RPBE ΔSCF on r²SCAN+rVV10 geometries gives a surface Co atom (bonded to 12 Co; 1.9 Å below the surface's top heavy atom; one of 16 alike) of bare Co(0001) surface (remark: its calibration, in a metal, may not carry over; about the mean of a spin-split line) a BE(Co 2p3/2) relative to the Fermi edge with single-line experimental calibration of 778.39 eV.

RPBE ΔSCF on r²SCAN+rVV10 geometries predicts that a surface Co atom (bonded to 6 Si, and to C of the adsorbate; 0.5 Å below the adsorbate-free surface's top heavy atom) beside reacted CF2 (split into CF (on Co and Si) and F (on Si)) on adsorbate-free CoSi$_2$(111) cut to expose an intact Si-Co-Si sandwich layer (surface coverage 0.91 nm⁻²) (remark: its lab check passed, but had no case like this; its calibration, in a metal, may not carry over; other products may be lower) has a BE(Co 2p3/2) relative to the Fermi edge with single-line experimental calibration of 778.32 eV.